According to r2SCAN+rVV10, the reaction (O)2Al(OiPr)* + H2O → (O)2Al(OH)* + iPrOH (co-reactant's ligand exchange; following O-H* + AlMe2(OiPr) → O-AlMe(OiPr)* + CH4 and then O-H* + O-AlMe(OiPr)* → (O)2Al(OiPr)* + CH4; the grafted Al is bonded to one Al, two O and one OH of the surface) on α-phase Al2O3(0001) surface after hydroxylation, with an areal density of bridging OH of 15.3 nm⁻² (1.37 nm² cell) has an Al-O internuclear distance across the new bond in the optimized product structure of 1.70 Å.